DFT results

HSE06-D3(BJ)//r²SCAN+rVV10 gives the etch step (*O)2SiF2 + CH3F(g) → (*O)SiF3 + *OCH3 (CH3F breaking the Si-O back bond) on α-quartz SiO₂(0001) with a surface F density of 9.7 nm⁻² (periodic slab with a lateral area of 1.44 nm²) (remark: one edge is a state of the slab's back) a calculated gap of the thin slab with its surface states (before the step) of 7.75 eV, a highest occupied level of the slab (before the step, relative to vacuum) of -10.33 eV, a lowest unoccupied level of the slab (before the step, relative to vacuum) of -2.58 eV, a calculated gap of the thin slab with its surface states (at the transition state) of 4.56 eV and a calculated gap of the thin slab with its surface states (with the products adsorbed) of 6.83 eV.

HSE06-D3(BJ)//r²SCAN+rVV10 gives the etch step (*Si)2SiF2 + H2O(g) → (*Si)SiF2(OH) + *SiH (H2O breaking the Si-Si back bond; once the site has reacted with 1 F2) on Si(111), with one F on each top Si atom (1.15 nm² cell) (remark: an adsorbed atom starts beneath the surface; its k-points omit Γ, so the gap may be too wide; other bonds change too) a calculated gap of the thin slab with its surface states (with the products adsorbed) of 1.92 eV.